First-principles data

According to r²SCAN+D3(BJ), C6H12 (space group P21/c, no. 14) (at 2 GPa) (remark: doubtful) has a hole mass (harmonic mean over directions) of 2.008 m_e.
According to DFT (PBEsol), Ag3P11 (space group Cm, no. 8) (-1.5% biaxial strain in the (001) plane) has a hole mass (harmonic mean over directions) of 0.308 m_e, an energy relative to the unstrained cell of 3.605 meV/atom and a mean in-plane stress, positive in tension of -1.941 GPa.
At the DFT (r2SCAN) level, S (space group Cmcm, no. 63) (at 3 GPa) (remark: doubtful) shows a hole mass (harmonic mean over directions) of 0.541 m_e.
At the DFT (PBEsol) level, RaAg2SiS4 (space group I222, no. 23) (+2.4% shear strain between [010] and [001]) shows a hole mass (harmonic mean over directions) of 0.417 m_e, an energy relative to the unstrained cell of 0.503 meV/atom and a shear stress of 0.291 GPa.
At the r²SCAN+D3(BJ) level, C40H24S2 (space group P-1, no. 2) (at 1 GPa) (remark: doubtful) shows a hole mass (harmonic mean over directions) of 0.926 m_e.
At the MS1 level, Ba3ZnO4 (space group Amm2, no. 38) (remark: doubtful) shows a hole mass (harmonic mean over directions) of 2.253 m_e.
According to DFT (r2SCAN), Li2Ba2AsBi (space group P-6m2, no. 187) (on the lattice of Li2Ba2SbBi) has a hole mass (harmonic mean over directions) of 0.270 m_e.
At the DFT (r2SCAN) level, HfWO5 (space group Pm, no. 6) (+2% biaxial strain in the (001) plane) (remark: doubtful) shows a hole mass (harmonic mean over directions) of 2.479 m_e.
According to DFT (r2SCAN), Ag2SiO3 (space group P212121, no. 19) (-0.8% uniaxial strain along [010]) has a hole mass (harmonic mean over directions) of 2.101 m_e, an energy relative to the unstrained cell of 0.125 meV/atom and a uniaxial stress, positive in tension of -0.310 GPa.
According to DFT (r2SCAN), LaAsS4 (space group I41/a, no. 88) has a hole mass (harmonic mean over directions) of 0.963 m_e, a shear modulus (Hill average) of 21.94 GPa, a Young's modulus (Hill average) of 59.00 GPa, an elastic constant C11 of 101.5 GPa and an elastic constant C12 of 57.84 GPa.
According to GLLB-SC, Ca2ScAgS4 (space group P2/m, no. 10) (+2.4% uniaxial strain along [100]) has a hole mass (harmonic mean over directions) of 0.670 m_e.
According to rMS-RPBEl, BaP3 (space group P21/c, no. 14) (remark: doubtful) has a hole mass (harmonic mean over directions) of 0.878 m_e.
According to BLYP, ordered Mg0.25Cd0.75Se0.75Te0.25 (space group Amm2, no. 38) has a hole mass (harmonic mean over directions) of 0.200 m_e.
At the SG4 level, SnPtS4 (space group Imma, no. 74) (on the lattice of SnPtSe4) shows a hole mass (harmonic mean over directions) of 0.876 m_e.
At the DFT (PBEsol) level, dolomite CaMgC2O6 (space group R-3) (+0.8% uniaxial strain along [11-20]) (remark: doubtful: two programs disagree under PBEsol) shows a hole mass (harmonic mean over directions) of 3.900 m_e.
At the DFT (PBEsol) level, MgIn2Se4 (space group P-42m, no. 111) shows a hole mass (harmonic mean over directions) of 0.344 m_e.
At the r²SCAN+D3(BJ) level, N2SeS2O2 (space group C2/c, no. 15) shows a hole mass (harmonic mean over directions) of 1.263 m_e.
According to r²SCAN+rVV10, RbK2Cu3P2 (space group R-3m, no. 166) (+2.25% uniaxial strain along [11-20], other dimensions held) has a hole mass (harmonic mean over directions) of 0.778 m_e, an energy relative to the unstrained cell of 1.813 meV/atom and a uniaxial stress, positive in tension of 1.088 GPa.
At the rVV10 level, Ne (space group Fm-3m) (remark: doubtful: two programs disagree under rVV10) shows a hole mass (harmonic mean over directions) of 5.583 m_e.
At the r²SCAN+rVV10 level, SrLaFeSnO6 (space group Pc, no. 7) (remark: not the ground state; doubtful) shows a hole mass (harmonic mean over directions) of 1.106 m_e.
According to DFT (PBEsol), monoclinic AgCNS (+2.25% shear strain between [100] and [010]) (remark: doubtful: it relaxed to a cell whose proportions differ from the given one's by over 8%) has a hole mass (harmonic mean over directions) of 1.059 m_e, an energy relative to the unstrained cell of 0.460 meV/atom and a shear stress of 0.377 GPa.
At the DFT-LDA level, Sn3Br4I2 (space group P-3m1, no. 164) (-2% biaxial strain in the (0001) plane) shows a hole mass (harmonic mean over directions) of 1.222 m_e.
At the DFT (PBEsol) level, Sr3AlO4F (space group I4/mcm, no. 140) (remark: doubtful) shows a hole mass (harmonic mean over directions) of 1.867 m_e.
According to r²SCAN+D3(BJ), BiSCl (space group Pnma) (on the lattice of BiSBr) has a hole mass (harmonic mean over directions) of 0.958 m_e.
At the DFT (r2SCAN) level, wurtzite MgSe (space group P63mc, no. 186) (-2.25% uniaxial strain along [11-20], other dimensions held) shows a hole mass (harmonic mean over directions) of 0.624 m_e, an energy relative to the unstrained cell of 3.290 meV/atom and a uniaxial stress, positive in tension of -1.772 GPa.
At the r²SCAN+rVV10 level, Ge2H12B2N2 (space group P21/c, no. 14) (remark: doubtful) shows a hole mass (harmonic mean over directions) of 2.404 m_e.
At the MS2 level, SbNO (space group I212121, no. 24) shows a hole mass (harmonic mean over directions) of 4.163 m_e.
At the LAK level, Tl4MnHfF12 (space group R-3m, no. 166) (at 6 GPa) shows a hole mass (harmonic mean over directions) of 1.773 m_e and a largest spin moment on one atom of 2.780 μB.
At the DFT (r2SCAN) level, Li7NbO6 (space group R3, no. 146) (-1% biaxial strain in the (11-20) plane) shows a hole mass (harmonic mean over directions) of 1.255 m_e, an energy relative to the unstrained cell of 1.556 meV/atom and a mean in-plane stress, positive in tension of -2.120 GPa.
At the rSCAN level, Sc6YGaN8 (space group C2, no. 5) shows a hole mass (harmonic mean over directions) of 0.380 m_e.
At the DFT (PBEsol) level, CdBe2S3 (space group Cc) (on the lattice of MgBe2S3) shows a hole mass (harmonic mean over directions) of 0.568 m_e and a median energy of the optical transitions of 6.559 eV.
At the DFT (r2SCAN) level, SnCl2F (space group I4/mmm, no. 139) (at 6 GPa) (remark: doubtful) shows a hole mass (harmonic mean over directions) of 0.405 m_e.